DFT results

With optB86b-vdW, we obtain for ordered In₀.₂₅Ga₀.₇₅Se₀.₅S₀.₅ in No. 156 (under 3 GPa) a hole conductivity effective mass (directional harmonic mean) of 0.259 m0.